{"formula": "W3Nb", "sg": "Ama2", "xc": "PBEsol", "Hill shear modulus [GPa]": 103.8, "VRH-averaged elastic modulus E [GPa]": 277.2, "ν (Hill average)": 0.335, "longitudinal acoustic velocity (polycrystalline average) [km/s]": 5.058, "transverse elastic wave velocity in the polycrystal [km/s]": 2.519, "elastic-constant Debye temperature TD [K]": 331.5}
{"formula": "Fe6Ir2RhAu3", "sg": "C2/m", "xc": "vdW-DF-cx", "remark": "doubtful: it includes the strain energy of another functional's geometry", "Fe₂RhAu–Fe₂IrAu mixing energy (P4/mmm endmembers as reference) [meV atom⁻¹]": 1.529}
{"formula": "TiSi₆C₇", "sg": "No. 160", "xc": "TASK", "electron effective mass [mₑ]": 0.99}
{"formula": "Sn2PtS4Se2", "sg": "P3m1", "case": "on the lattice of Ti2PtS4Se2", "xc": "MVS", "computed direct band gap [eV]": 2.027}
{"formula": "BaCuZnIn", "sg": "R3m", "xc": "PBEsol", "formation energy from the elements [eV/atom]": -0.2}
{"formula": "CdAl2O4", "sg": "P-42m", "lab value": "CdAl2O4 (phase not stated): formation enthalpy = -458.8 kcal/mol, or -2.842 eV/atom (298 K)", "xc": "RPA@r2SCAN", "formation energy from the elements [eV/atom]": -2.6}
{"formula": "Mo₅Ti", "sg": "No. 65", "xc": "WC", "average DOS within approximately ±0.2 eV of the Fermi level [states/eV per atom]": 0.472}
{"formula": "AlGa₄BAs₆", "sg": "No. 156", "xc": "PET-MAD-S 1.6 (machine-learned potential)", "compression modulus [GPa]": 71}